Computed values

HSE06 hybrid DFT predicts that CuNbO3 [C2/m] has a calculated band gap of 2.23 eV. In the lab, it shows a band gap of 2.0 eV (monoclinic).
HSE06 hybrid DFT predicts that Ta2MnPd9 [P4/mmm] has a calculated band gap of 0.00 eV.